Formula & Symmetry & Theory & Result \\
\hline
AgCdMo$_2$F$_{16}$ & P$\bar{1}$ & r²SCAN+U & largest site-resolved magnetic moment 0.55 μ_B; magnetization 0.00 T; min(E$_{non}$-FM) − E$_{FM}$ -4.2 meV per magnetic atom \\
MgMoN$_2$ & P6$_3$/mmc & derived from the RPA on formation and cohesion (on PBEsol's orbitals) & ΔE$_f$ per N atom (RPA) -1.88 eV \\
NaMgSb & P4/nmm & HSE06 & calculated band gap 1.60 eV \\
MnS & P4/nmm & r2SCAN & total magnetic moment per atom 0.00 μB per atom \\
Li$_2$CuPb & F$\bar{4}$3m & r2SCAN & V/N 16.3 Å^3/atom \\
Li9BN4 & C2/m & r2SCAN & crystal density 1.53 g/cm^3; formation energy with respect to competing phases 67 meV per atom; cohesive energy per atom 3.42 eV per atom \\
Ag3P3H4 & C2/c & r2SCAN & crystal density 4.01 g/cm^3; cohesive energy per atom 2.77 eV per atom \\
Li$_{14}$Si$_5$ & R3m & PBE & formation energy -0.26 eV per atom \\